Computed values

Compound  System  Method  net spin magnetisation per cell [μB]  Largest local spin magnetic moment μ<sub>spin</sub> [μB]
X1-lutetium oxyorthosilicate  Zn at the Si position (Zn<sub>Si</sub>), substituted fraction x = 1/4  r²SCAN  2  0.524